Simulation summary

Calculations on a surface O atom (bonded to H and Si, and to Nb of the adsorbate; donating an H bond to O; 0.1 Å below the adsorbate-free surface's top heavy atom) beside intact adsorbed NbCl5 on amorphous SiO₂ with 4.1 OH groups/nm² (surface concentration Γ = 0.69 nm⁻²) with r²SCAN on r²SCAN+rVV10 geometries (remark: one small patch, and a learned potential made the glass; the surface is metastable, as it has a lower form) yield a ground-state q_Bader(O) of -1.52 e and a Bader charge of O with the core hole (hole charge included) of -0.90 e.